Calculated properties

rev-vdW-DF2 predicts that orthorhombic C2 Cu1 N3 (#63) has a lowest photon energy hν with α ≥ 10 μm⁻¹ of 2.616 eV, a 589 nm reflectivity of 19.25 %, a 589 nm refractive index of 2.563, an absorption index k at 589 nm of 0.000, a 193 nm refractive index of 1.504 and an absorption index k at 193 nm of 1.271. r2SCAN gives rhombohedral Al1 Bi1 O3 (#160) a lowest photon energy hν with α ≥ 10 μm⁻¹ of 3.940 eV, a 589 nm reflectivity of 17.29 %, a 589 nm refractive index of 2.424, an absorption index k at 589 nm of 0.000, a 193 nm refractive index of 2.552 and an absorption index k at 193 nm of 1.637. SG4 gives γ-TeO$_2$ (+2% strain along [001], no Poisson relaxation) a lowest photon energy hν with α ≥ 10 μm⁻¹ of 3.307 eV, a 589 nm reflectivity of 19.25 %, a 589 nm refractive index of 2.563, an absorption index k at 589 nm of 0.000, a 193 nm refractive index of 1.938 and an absorption index k at 193 nm of 1.606. In the lab, unstrained TeO2 (phase not stated) shows a refractive index of 2.35 (visible). WC gives monoclinic Bi1 Cu2 Te4 Y1 (#10) a lowest photon energy hν with α ≥ 10 μm⁻¹ of 1.550 eV, a 589 nm reflectivity of 54.27 %, a 589 nm refractive index of 5.647, an absorption index k at 589 nm of 2.284, a 193 nm refractive index of 1.240 and an absorption index k at 193 nm of 1.993. GW (G₀W₀@HSE06) predicts that rhombohedral Cl3 Ge1 (#148) has a lowest photon energy hν with α ≥ 10 μm⁻¹ of 7.059 eV and an absorption index k at 589 nm of 0.000. rMGGAC predicts that CsCl-type SrTe (#221) has a lowest photon energy hν with α ≥ 10 μm⁻¹ of 2.562 eV, a 589 nm reflectivity of 22.70 %, a 589 nm refractive index of 2.820, an absorption index k at 589 nm of 0.006, a 193 nm refractive index of 1.620 and an absorption index k at 193 nm of 1.937. Experiment gives SrTe (Fm-3m) a refractive index of 2.41 (at 589 nm). HSE06 predicts that monoclinic Ba1 Ge8 Mg3 O20 (#6) has a lowest photon energy hν with α ≥ 10 μm⁻¹ of 5.674 eV, a 589 nm reflectivity of 8.991 %, a 589 nm refractive index of 1.857, an absorption index k at 589 nm of 0.000, a 193 nm refractive index of 2.142 and an absorption index k at 193 nm of 0.254. HSE06 gives orthorhombic N2 Nb1 O6 Sr4 Ta1 (#38) a lowest photon energy hν with α ≥ 10 μm⁻¹ of 4.238 eV, a 589 nm reflectivity of 17.09 %, a 589 nm refractive index of 2.386, an absorption index k at 589 nm of 0.217, a 193 nm refractive index of 2.242 and an absorption index k at 193 nm of 0.843. r2SCAN gives orthorhombic Ge3 Se3 Sn1 Te1 (#38) ((100) in-plane biaxial strain of -1%) a lowest photon energy hν with α ≥ 10 μm⁻¹ of 0.955 eV, a 589 nm reflectivity of 67.17 %, a 589 nm refractive index of 4.953, an absorption index k at 589 nm of 4.991, a 193 nm refractive index of 1.223 and an absorption index k at 193 nm of 1.789. rev-vdW-DF2 predicts that Lu2Ge2O5 (P-3m1) (on the lattice of Sc2Ge2O5) (remark: doubtful: the k-mesh, or the interpolation on it, may be too coarse) has a lowest photon energy hν with α ≥ 10 μm⁻¹ of 2.406 eV. GW (G₀W₀@HSE06) gives Cd5MgSTe5 (Pmm2) a lowest photon energy hν with α ≥ 10 μm⁻¹ of 3.222 eV, a 589 nm reflectivity of 21.66 %, a 589 nm refractive index of 2.741, an absorption index k at 589 nm of 0.021, a 193 nm refractive index of 1.911 and an absorption index k at 193 nm of 2.029. HSE06 gives K2NiF4-type Ba$_2$SnO$_4$ (+1% uniaxial strain parallel to [110]) a lowest photon energy hν with α ≥ 10 μm⁻¹ of 5.323 eV, a 589 nm reflectivity of 9.964 %, a 589 nm refractive index of 1.923, an absorption index k at 589 nm of 0.000, a 193 nm refractive index of 2.336 and an absorption index k at 193 nm of 0.358.